{"compound": "rhombohedral NiAlO₃", "space_group": "R3, #146", "method": "r²SCAN+rVV10", "density [g/cm³]": 5.10, "energy above competing phases [meV/atom]": 13, "cohesive energy [eV/atom]": 5.67}
{"compound": "orthorhombic NaCaReC₂", "space_group": "Pnma, #62", "method": "r2SCAN meta-GGA", "density [g/cm³]": 4.94, "cohesive energy [eV/atom]": 4.94, "states at Fermi level [per eV per atom]": 0.306}
{"compound": "tetragonal LiAlSiTe₄", "space_group": "I-4, #82", "method": "r²SCAN+rVV10", "density [g/cm³]": 4.45, "energy above competing phases [meV/atom]": 12, "cohesive energy [eV/atom]": 3.38}
{"compound": "YWC2", "space_group": "Pnma", "method": "r2SCAN meta-GGA", "density [g/cm³]": 9.46, "energy above competing phases [meV/atom]": 6, "cohesive energy [eV/atom]": 7.21, "states at Fermi level [per eV per atom]": 0.28}
{"compound": "tetragonal Mn₂IrGe", "space_group": "P4/mmm, #123", "method": "r2SCAN meta-GGA", "density [g/cm³]": 11.06, "cohesive energy [eV/atom]": 4.71, "states at Fermi level [per eV per atom]": 0.357}
{"compound": "ScTe", "space_group": "Fm-3m", "method": "r²SCAN+rVV10", "density [g/cm³]": 5.70, "cohesive energy [eV/atom]": 4.65, "states at Fermi level [per eV per atom]": 0.726, "measured": "ScTe (hexagonal, P63/mmc): density 5.65 g/cm³ (298 K)"}
{"compound": "tetragonal Mn₂Fe₂Ge", "space_group": "I4/mmm, #139", "method": "r2SCAN meta-GGA", "density [g/cm³]": 7.60, "energy above competing phases [meV/atom]": 130, "cohesive energy [eV/atom]": 3.92, "states at Fermi level [per eV per atom]": 0.41}
{"compound": "orthorhombic Lu₃Os₈B₆", "space_group": "Fmmm, #69", "method": "r2SCAN meta-GGA", "density [g/cm³]": 15.60, "energy above competing phases [meV/atom]": 73, "cohesive energy [eV/atom]": 7.18, "states at Fermi level [per eV per atom]": 0.54}
{"compound": "orthorhombic FeAsO₄", "space_group": "Cmmm, #65", "method": "r²SCAN+U", "density [g/cm³]": 5.46, "measured": "FeAsO4 (monoclinic, P21/c): density 4.32 g/cm³ (single crystal, specific gravity)"}
{"compound": "orthorhombic Li₃CrMnP₂", "space_group": "Pmm2, #25", "method": "r2SCAN meta-GGA", "density [g/cm³]": 3.12, "energy above competing phases [meV/atom]": 70, "cohesive energy [eV/atom]": 3.22}
{"compound": "Ti2FeIrSb2", "space_group": "R3m", "method": "r2SCAN meta-GGA", "density [g/cm³]": 8.76, "energy above competing phases [meV/atom]": 35, "cohesive energy [eV/atom]": 5.00, "states at Fermi level [per eV per atom]": 0.39}
{"compound": "CoGaN2", "space_group": "I-42d", "method": "r2SCAN meta-GGA", "density [g/cm³]": 5.91, "energy above competing phases [meV/atom]": 242, "cohesive energy [eV/atom]": 4.37, "states at Fermi level [per eV per atom]": 0.28}
{"compound": "hexagonal CaIn₂Sb₂", "space_group": "P6₃/mmc, #194", "method": "r²SCAN+rVV10", "density [g/cm³]": 5.37, "energy above competing phases [meV/atom]": -16, "cohesive energy [eV/atom]": 3.19, "states at Fermi level [per eV per atom]": 0.03}
{"compound": "orthorhombic YSI", "space_group": "Pmmn, #59", "method": "r²SCAN+D3", "density [g/cm³]": 4.01, "energy above competing phases [meV/atom]": -9, "measured": "YSI (hexagonal): density 4.03 g/cm³ (X-ray density)"}
{"compound": "monoclinic WO₂(TeO₃)", "space_group": "C2, #5", "method": "r²SCAN+D4", "density [g/cm³]": 6.84, "energy above competing phases [meV/atom]": 31}
{"compound": "Sr2AsH", "space_group": "R-3m", "method": "DFT (PBE)", "density [g/cm³]": 3.73, "energy above competing phases [meV/atom]": 133, "cohesive energy [eV/atom]": 2.91}